Computed values

Cu5Ge (R32) | r2SCAN | electrical resistivity at 300 K: 9.1 μΩ·cm